## TlZnCl3 (Cc), neutral Cl-site vacancy (site 3 of 3), 30-atom cell
DFT-HSE06 results
mean outward displacement of first-shell atoms from the defect site: -0.329 Å
largest atomic shift in the host crystal: 0.541 Å

## Hf2PdAl3 (P6_3/mmc), neutral Al antisite on the Hf site, 36-atom cell
DFT-r2SCAN results
mean outward displacement of first-shell atoms from the defect site: 0.009 Å
largest atomic shift in the host crystal: 0.127 Å

## SrCaIr2Si2 (P4mm), neutral Ir-on-Si antisite (site 2 of 2), 24-atom cell
DFT-r2SCAN results
mean outward displacement of first-shell atoms from the defect site: -0.044 Å
largest atomic shift in the host crystal: 0.213 Å

## ScZn2BiO6 (R3), neutral Sc antisite on the Zn site (site 1 of 2), 40-atom cell
DFT-r2SCAN results
mean outward displacement of first-shell atoms from the defect site: -0.038 Å
largest atomic shift in the host crystal: 0.200 Å

## MoGaO4 (I4_1md), neutral Ga antisite on the Mo site, 36-atom cell
DFT-r2SCAN results
mean outward displacement of first-shell atoms from the defect site: 0.025 Å
largest atomic shift in the host crystal: 0.182 Å

## breathing pyrochlore CuGaCr4S8, neutral Cu antisite on the Cr site, 28-atom cell
DFT-r2SCAN results
remark: not the ground state
mean outward displacement of first-shell atoms from the defect site: 0.013 Å
largest atomic shift in the host crystal: 0.049 Å

## InAl3P3As (Pmm2), neutral P antisite on the In site, 32-atom cell
DFT-r2SCAN results
mean outward displacement of first-shell atoms from the defect site: -0.086 Å
largest atomic shift in the host crystal: 0.125 Å

## BaSrTl2I6 (R3), neutral I-site vacancy (site 1 of 2), 30-atom cell
DFT-HSE06 results
mean outward displacement of first-shell atoms from the defect site: -0.315 Å
largest atomic shift in the host crystal: 0.882 Å